DFT results

Crystal & Space group & System & Theory & Remark & Result \\
\hline
Ga5Al3AsSb7 & Pmm2 & - & r2SCAN50 & - & theoretical smallest direct gap 2.943 eV \\
TiFe2Al & P4/mmm, tetragonal & - & rVV10 & - & formation energy -0.44 eV/atom \\
Ti3Ru2Fe & P4/mmm & - & OFR2 & - & density of states within about 0.2 eV of the Fermi level 0.266 states/eV per atom \\
NaBeAs & P4/nmm, tetragonal & - & PBEsol & - & formation energy -0.38 eV/atom \\
TiV2NbO8 & P2/m & at 2.5 GPa & r²SCAN & - & volume 10.5 Å³/atom \\
Al7As4Sb3 & R3, rhombohedral & - & MACE-MPA-0 (machine-learned potential) & - & volume 25.8 Å³/atom \\
tausonite (SrTiO3) & - & +2.4% biaxial strain in the (111) plane & SevenNet-l3i5 (machine-learned potential) & - & energy relative to the unstrained cell 14.07 meV/atom; mean in-plane stress, positive in tension 7.483 GPa \\
Cu2CoTiSe4 & I-42m, tetragonal & - & r²SCAN & - & theoretical band gap 0.25 eV \\
GeSi6C3 & R3m, rhombohedral & at 1.5 GPa & r2SCAN+rVV10 & doubtful: the cell's symmetry or starting geometry may have kept it from a lower structure & change in volume -3.193 % \\
Zr2SiC & P6_3/mmc, hexagonal & on the lattice of Nb2SiC & r²SCAN & - & mean distance to the nearest neighbour 2.332 Å; mean distance from the Zr site to its 3 nearest neighbours 2.233 Å \\
AgBr4 & C2/m, monoclinic & - & LAK & doubtful: it includes the strain energy of another functional's geometry & formation energy -0.32 eV/atom \\
chi-WCo3 & - & +2.4% biaxial strain in the (0001) plane & PBEsol & - & magnetic moment 0.19 μB/atom \\
CuCl2 & - & freestanding sheet & PBEsol & - & magnetic moment 0.32 μB/atom \\
Pb7SSe5Te & R3m & +1.5% uniaxial strain along [0001] & PBEsol & - & volume 28.8 Å³/atom \\
Na2ZnSnS4 & I-42m & - & r²SCAN & - & formation energy -0.96 eV/atom \\
C9H4Cl3IO & P-1, triclinic & at 3 GPa & HSE06+D3(BJ) & - & theoretical smallest direct gap 4.257 eV; hole mass (harmonic mean over directions) 2.067 m_e \\